Compound; Symmetry; System; Method; Remark; Result
clean (0001) surface of ruthenium; -; "reaction [C4H11O3P]* + Ru(dmbd)(CO)3 → [C4H11O3P]Ru(dmbd)(CO)2* + CO (Ru(dmbd)(CO)3 = tricarbonyl(2,3-dimethylbutadiene)ruthenium) at a full inhibitor layer of butylphosphonic acid (bound by BuPO3H2 → PC4H10O3* + ½ H2; 5.7 per nm²), 1.57 nm² surface unit cell"; r²SCAN+rVV10; "not checked against measurements; from a constrained structure, not a true saddle; the reference layer relaxed to a lower form"; "transition-state level, with the zero of energy at the separated reactants 6.52 eV; activation energy Ea referenced to the adsorbed state 7.01 eV"
As₂Se₃; #12; Ge incorporated on the As sublattice, Wyckoff letter i, multiplicity 4, first shell of 6 Se, mean neighbour distance 2.68 Å, atoms exchanged with the pure elements; r²SCAN+rVV10 with HSE06 band edges; not checked against measurements; "formation energy with the Fermi level at midgap 0.01 eV; equilibrium charge state for a mid-gap Fermi level -1 e"